A neutral Cu-on-Al antisite defect (site 2 of 3) in CuAl5 (#187) (cell size N_atoms = 24) was studied in LAK, where its density of states within about 0.4 eV of the Fermi energy equals 0.366 states/eV per atom.
A Zr substitutional on La in LaPd7 (#225) (1 in every 4 substituted) was studied in PBEsol, where its density of states within about 0.4 eV of the Fermi energy equals 1.026 states/eV per atom.
Within r2SCAN, RhPdAgIn (F-43m) is found to have a density of states within about 0.4 eV of the Fermi energy of 0.313 states/eV per atom.
Within optPBE-vdW, Ba2IrBiN (P4/mmm) is found to have a density of states within about 0.4 eV of the Fermi energy of 0.424 states/eV per atom.
A neutral K monovacancy (site 2 of 2) in K3TiNb2O9 (#164) (cell size N_atoms = 30) was studied in HSE06, where its density of states within about 0.4 eV of the Fermi energy equals 0.380 states/eV per atom.
Mg3In2Sn3 (#2) was studied in HSE06 (remark: doubtful: this method may have relaxed the cell to another structure than the given one), where its density of states within about 0.4 eV of the Fermi energy equals 0.360 states/eV per atom.
In substituting for Sn in La2Pt3Sn (P63/mmc) (1 in 6) was studied in r2SCAN, where its density of states within about 0.4 eV of the Fermi energy equals 0.670 states/eV per atom.
Y3InS (#63) was studied in HISS, where its density of states within about 0.4 eV of the Fermi energy equals 0.578 states/eV per atom.
A neutral P vacancy in La2Ni2SbP (P-6m2) (24-atom cell) was studied in PBEsol, where its density of states within about 0.4 eV of the Fermi energy equals 0.637 states/eV per atom.
A Si substitutional on N (site 2 of 4) in AlB2N2P (#156) (with 25% silicon) was studied in rVV10, where its density of states within about 0.4 eV of the Fermi energy equals 0.122 states/eV per atom.
A neutral Rh-on-Co antisite defect in Rh2CoAl4 (#123) (cell size N_atoms = 28) was studied in AM05, where its density of states within about 0.4 eV of the Fermi energy equals 0.442 states/eV per atom.
Within r2SCAN, Au substituting for Cu in Pt2CuAl (P4/mmm) (1 in 8) is found to have a density of states within about 0.4 eV of the Fermi energy of 0.205 states/eV per atom.
Within mBEEF, TiV3N2 (#74) is found to have a density of states within about 0.4 eV of the Fermi energy of 0.805 states/eV per atom.
A Sb substitutional on Ge (site 5 of 6) in Ge6C (#12) (1 in every 24 substituted) was studied in optB88-vdW, where its density of states within about 0.4 eV of the Fermi energy equals 0.106 states/eV per atom.
Within r2SCAN, a neutral Sc-on-Rh antisite (site 2 of 2) in Sc4FeRh3 (I4/mmm) (32-atom cell) (remark: doubtful: the average over energy may be far from the value at the Fermi level itself, and can even change the other way) is found to have a density of states within about 0.4 eV of the Fermi energy of 0.403 states/eV per atom.
Within HSE06, a neutral W monovacancy in Ti2W2N3 (#139) (cell size N_atoms = 35) is found to have a density of states within about 0.4 eV of the Fermi energy of 0.310 states/eV per atom.
SrReSi (#129) was studied in PBEsol, where its density of states within about 0.4 eV of the Fermi energy equals 0.821 states/eV per atom.
Within PBEsol, a neutral Rh-on-Si antisite defect in Sr2RuRhSi2 (#115) (cell size N_atoms = 24) is found to have a density of states within about 0.4 eV of the Fermi energy of 0.549 states/eV per atom.
Within HSE06, B substituting for N in NbCrN (P4/nmm) (1 in 8) is found to have a density of states within about 0.4 eV of the Fermi energy of 0.267 states/eV per atom.
ZrPt2S2Se4 (#156) was studied in OFR2, where its density of states within about 0.4 eV of the Fermi energy equals 0.148 states/eV per atom.
Magnéli phase Ti6O11 was studied in MS-PBEl, where its density of states within about 0.4 eV of the Fermi energy equals 0.395 states/eV per atom, its spin polarization near the Fermi level equals 56.07 % and its maximum local spin moment equals 0.468 μB.
Zr substituting for La in La2Pd4GaAl3 (C222) (1 in 6) was studied in r2SCAN (remark: doubtful: the cells may differ in a second way, such as a distortion that only some of them made, so their differences needn't come from the stated change), where its density of states within about 0.4 eV of the Fermi energy equals 0.642 states/eV per atom.
Within PBEsol, neutral interstitial Sr in Sr6Mg2N (#225) (cell size N_atoms = 36) is found to have a density of states within about 0.4 eV of the Fermi energy of 0.930 states/eV per atom.
Within HSE06, a neutral Mg-on-Ni antisite defect in Mg4NiCu2 (#166) (cell size N_atoms = 28) is found to have a density of states within about 0.4 eV of the Fermi energy of 0.295 states/eV per atom.
Within r2SCAN, a Ru substitutional on Pt in B20 PtAl (1 in every 16 substituted) is found to have a density of states within about 0.4 eV of the Fermi energy of 0.314 states/eV per atom.
A neutral Sr monovacancy (site 1 of 2) in Sr3Mg3Ga8 (#12) (cell size N_atoms = 28) was studied in MS-B86bl, where its density of states within about 0.4 eV of the Fermi energy equals 0.317 states/eV per atom.
A neutral Ir vacancy in Ca2IrAgC (P4/mmm) (30-atom cell) was studied in PBEsol, where its density of states within about 0.4 eV of the Fermi energy equals 0.394 states/eV per atom.
Within HSE06, Al substituting for Ge in Sc5Ge3 (P63/mcm) (1 in 12) is found to have a density of states within about 0.4 eV of the Fermi energy of 0.416 states/eV per atom.
A neutral Y-on-In antisite defect in Y3InN2 (#194) (cell size N_atoms = 36) was studied in PBEsol, where its density of states within about 0.4 eV of the Fermi energy equals 0.500 states/eV per atom.
Ti substituting for Zr in ZrNbCu2Si4 (P4mm) (1 in 4) was studied in WC, where its density of states within about 0.4 eV of the Fermi energy equals 0.229 states/eV per atom.
Within PBEsol, HfRhPtZn (#119) is found to have a density of states within about 0.4 eV of the Fermi energy of 0.298 states/eV per atom.
NbW2MoS8 (#25) was studied in MS1, where its density of states within about 0.4 eV of the Fermi energy equals 0.270 states/eV per atom.